Calculated properties

Q: What does r2SCAN molecular dynamics give for the recoil ejection of Si from the surface of bare Si(111), with adatoms and rest atoms (2×2) (6.834 eV of kinetic energy imparted along the outward normal to the outermost Si, bound to the surface by 4 Si–Si bonds, 1.54 nm² supercell at 0 K, one MD run)?
A: The pull-back force on Si at 8.04 fs is 3.04 eV/Å, the pull-back force on Si at 17.19 fs is 3.27 eV/Å, the pull-back force on Si at 26.39 fs is 3.00 eV/Å, the pull-back force on Si at 40.66 fs is 1.55 eV/Å, the pull-back force on Si at 59.53 fs is 0.83 eV/Å and the pull-back force on Si at 82.85 fs is 0.58 eV/Å.

Q: What does r2SCAN give for wurtzite-type AlN with lithium substituted on 8.33% and titanium on 16.7% of the cation sites (fully relaxed, one Al$_{36}$Ti$_{8}$Li$_{4}$N$_{48}$ SQS, uniform switching through the layered hexagonal (P6_3/mmc) structure) (remark: the same calculation in r2SCAN+rVV10 missed its lab check; real films switch at far lower fields)?
A: The forward-switching intrinsic E$_{c}$, from the steepest gradient of the energy–polarization path is 14.9 MV/cm and the E$_{c}$,int from the path's maximum slope, backward direction is 16.4 MV/cm.

Q: What does RPBE//rev-vdW-DF2 give for the reaction cyclo[CH(O)CHCHCHCH]* + O* → cyclo[CCHCH(O)CHCH]* + OH* on Ir(100) (remark: not checked against measurements)?
A: The ΔE$_{r}$ (each adsorbed species calculated separately) is 0.33 eV.

Task: estimate the r2SCAN on r2SCAN+rVV10 geometries result for the reaction Si-O + HCl → Si-Cl + H-O of one molecule with one Si-O bond in amorphous HfSiO4 (lowest found in a search over such bonds) (remark: the same calculation in r2SCAN+rVV10 missed its lab check on reaction energies; a learned potential made the glass; the search is unsure in glasses with a metal; the attacked bond doesn't fully break).
Answer: overall reaction energy from the free gas molecule and guest-free glass to the product (negative if downhill) -0.30 eV

Q: What does r2SCAN give for a F interstitial in MoN (Pnma, No. 62) (preferred site, F with 3 Mo and 4 N as neighbors, host N displaced from regular lattice positions)?
A: The q$_{Bader}$(F) is -0.73 e and the Bader atomic volume of fluorine is 7.8 Å³.

Task: estimate the HISS result for interstitial O near the Al$_{2}$O$_{3}$/GaAs(001) interface, the GaAs being Ga-terminated (1.0 Å into the amorphous Al2O3 from interface 2, the lower cation-terminated (001) face of GaAs against Al2O3, bonded to 1 Al + 2 Ga at charge +2, bonded to 1 Al + 2 Ga at charge -2) (remark: one site in one model; includes a wider rearrangement of the stack; the defect moves or rebonds away from this site; not converged with the cell's size; the same calculation in HSE06 missed its lab check).
Answer: (0/-2) charge transition level above the VBM of GaAs 1.21 eV

Task: estimate the HSE06 ΔSCF on r2SCAN geometries result for a Zn atom (with a share of the trapped electrons; neighbours O at 1.93, 2.03 and 2.07 Å; nearest metal Zn at 2.40 Å; 1.83 Å from the defect) at an O vacancy (charge 0; the missing O was bonded to 1 Ga and 3 Zn; nearest metals Zn at 1.7 Å, Zn at 1.8 Å, Zn at 1.9 Å, Ga at 3.0 Å and Zn at 3.2 Å) in amorphous GaZnO_x (Ga/Zn = 1/2) (remark: not checked against measurements; a learned potential made the glass; includes a lasting rearrangement of the glass).
Answer: Zn 2p core-level binding energy shift relative to the Zn average in the defect-free film -0.22 eV

Q: What does r2SCAN+rVV10//rev-vdW-DF2 give for Zr(CH$_{3}$)Cl$_{3}$* + H* ⟶ ZrCl$_{3}$* + CH$_{4}$* on the Al-terminated (110) slab of ZrAl$_{3}$ in the D0₂₃ structure (remark: this method puts whole depositions too far uphill)?
A: The ΔE$_{r}$ (each adsorbed species calculated separately) is 0.49 eV.

Q: What does rev-vdW-DF2 give for SiHCl2 adsorbed on Si-terminated tetragonal MoSi2(112) precovered with 3.6 (Cp) per nm² (periodic surface cell of 1.65 square nanometres) (remark: the layer rearranges into a higher form than its reference, and a lower one may exist; the search may have missed a lower arrangement of the layer)?
A: The minimum Si(ads)-Si(surf) bond distance is 2.39 angstrom, the intra-adsorbate Cl–Si bond length is 2.10 angstrom and the intra-adsorbate Si–H bond length is 1.49 angstrom.

Task: estimate the r2SCAN+rVV10 result for planar-constrained hexagonal h-GaN with 8.33% of the cations replaced by Mg and 8.33% by Ge (fully relaxed Ga$_{40}$Mg$_{4}$Ge$_{4}$N$_{48}$ supercell, one special quasi-random structure).
Answer: volume per cation site 22.12 Å³ and lattice parameter ratio c/a 1.395

Q: What does TASK on r2SCAN geometries give for MgZnO2 (Pmc21) with In on 3.12% of the Mg sites (6.6×10²⁰ cm⁻³) (ordered alloy, periodic array of neutral dopants, at the undoped r2SCAN lattice, no spin-orbit coupling) (remark: the same calculation in HSE06 missed its lab check; the mass is rough, as the band is strongly mixed)?
A: The optical effective mass of electrons m*$_{opt}$ is 0.517 m_0 and the ω$_{p}$ (unscreened) is 1.33 eV.

Q: What does PBEsol on r2SCAN geometries give for Mg diffusing by the vacancy mechanism in TiSi (Pnma, No. 62) (substituting for Si, with an Si vacancy partner, cell setting b < c < a) (remark: not checked against measurements)?
A: The solute–vacancy binding energy (positive = attractive) is 0.06 eV.

Q: What does r2SCAN give for an O atom (neighbours Zn at 1.96 Å (which has 3 O), Zn at 2.01 Å (4 O), In at 2.21 Å (5 O), In at 2.23 Å (5 O); 3.14 Å from the defect) at an O vacancy with one H 3.5 Å away (charge 0; as H on metal; the missing O was bonded to 1 Ga and 3 Zn; the metals nearest to the vacant site are Zn at 1.6 Å, Zn at 2.0 Å, Zn at 2.0 Å, Zn at 2.2 Å and Zn at 3.2 Å) in non-crystalline In–Ga–Zn oxide with [In]:[Ga]:[Zn] = 2:1:3 (remark: a learned potential made the glass; this form is never the stable one in HSE06)?
A: The s contribution to the local spin moment in the PAW sphere is 0.005 electrons and the p-projected spin density integrated over the atomic PAW sphere is 0.047 electrons.

Q: What does r2SCAN+rVV10 give for the initially bare rutile GeO$_{2}$(110) surface at HF coverage of 2.8 nm⁻² (in-plane supercell area: 1.07 nm2) (remark: sensitive to the slab's thickness)?
A: The mean QTAIM (Bader) atomic charge of added H bonded to 1 O is 0.65 e and the mean H-O bond length for added H bonded to 1 O is 0.979 angstrom.

Q: What does ωB97M-V/SMD//B3LYP-D4 give for the second intermediate in the aqueous cleavage of the Si-O bond of Si-OH at a corner of the cage Si4O6, whose other corners bear H (a cluster model of SiO2) by water (3 further explicit waters, in pure water, associative path; at this point: adduct)?
A: The Si-O Wiberg bond order (bond to the leaving group) is 0.54, the IAO net charge q(Si) of the central atom is 1.86 e and the IAO atomic charge on the departing O atom is -0.83 e.

Q: What does r2SCAN+rVV10 give for atomic N adsorbed on diamond(111), with one H on each top C atom (coverage 1.14 per nm²) (remark: at best metastable, as a reacted form is lower in r2SCAN+rVV10)?
A: The energy cost of deforming the surface to its adsorbed geometry is 0.00 eV, the interaction energy between the deformed adsorbate and the deformed surface is -0.10 eV, the nonlocal vdW term of the adsorption energy is -0.06 eV and the change in zero-point vibrational energy on adsorption is 0.01 eV.